Formula, System, Functional, Remark, "E(+2/+1) − EV, with EV of amorphous InGaZnO4 [eV]"
C on O's site with added F near the interface of amorphous SiO2 on amorphous InGaZnO4 (model 2), 1.9 Å into the amorphous InGaZnO4 from interface 1, TASK, one site in one model; a metastable level in HSE06; includes a wider rearrangement of the stack; its depth differs with its charge; the same calculation in HSE06 missed its lab check, 1.23